## LuSe₂ (P4/nmm)
HSE results
remark: doubtful: it includes the strain energy of another functional's geometry
ΔEf: -1.61 eV per atom

## TaIr₅ (Cmmm)
r2SCAN-L results
remark: doubtful: it includes the strain energy of another functional's geometry
ΔEf: -0.42 eV per atom

## LaNiSnSi (Cmcm)
HSE results
remark: doubtful: it includes the strain energy of another functional's geometry
ΔEf: -0.82 eV per atom

## UCo₄Sn (F4̄3m)
r²SCAN results
ΔEf: 0.09 eV per atom

## BaSrAu₂Si₂ (P6̄m2), (1+1) SL
MS-PBEl results
remark: doubtful: it includes the strain energy of another functional's geometry
ΔEf: -0.61 eV per atom

## MnAsTe₂ (R3̄m), (4+4) SL
r²SCAN results
remark: doubtful: it includes the strain energy of another functional's geometry
ΔEf: -0.13 eV per atom

## CdCN₂ (cadmium cyanamide) (R3̄m)
PET-MAD-S 1.6 (machine-learned potential) results
ΔEf: -0.07 eV per atom

## Sc₂NiRuGa₂ (Pmma), (1+1) SL
SevenNet-l3i5 (machine-learned potential) results
ΔEf: -0.59 eV per atom

## Ba2FeRuO6 (Fm-3m)
RPA@r2SCAN results
ΔEf: -2.13 eV per atom

## YCu₂Ni₂In (Imm2), (1+1) SL
vdW-DF-cx results
remark: doubtful: it includes the strain energy of another functional's geometry
ΔEf: -0.35 eV per atom

## CuPtAl₃ (P2/m), (1+1) SL
HSE results
ΔEf: -0.69 eV per atom

## SmInTeSe (R3m), (1+1) SL
PET-OMat-S (machine-learned potential) results
ΔEf: -1.15 eV per atom